Within DFT (r2SCAN), Sc2SeS (space group P63/mmc) is found to have an occupation n_3d per Sc atom of 2.0, a scandium 3d band centre (filled states only, Fermi level at zero) of -3.32 eV, an occupation n_4p per Se atom of 4.8, a selenium 4p band centre (filled states only, Fermi level at zero) of -4.73 eV, an occupation n_3p per S atom of 4.7 and a sulfur 3p band centre (filled states only, Fermi level at zero) of -5.88 eV.